First-principles data

r2SCAN gives the LiSiB (10-10) surface (space group P-6m2, No. 187) a surface energy of 0.97 J/m².
r2SCAN gives the BeRe<sub>3</sub>N<sub>6</sub> (203) surface (space group Cmc2<sub>1</sub>, No. 36) a surface energy of 1.44 J/m².
HSE06, as a correction to r²SCAN+rVV10 predicts that the Cs<sub>2</sub>NaGaAs<sub>2</sub> (010) surface (space group Ibam, No. 72) has an ionisation energy by HSE06 of 1.86 eV and an electron affinity by HSE06 at the most stable face of -0.10 eV.
r2SCAN gives Sc12Co2IrSnSi2 (space group Immm) a volume of 20.2 Å³ per atom.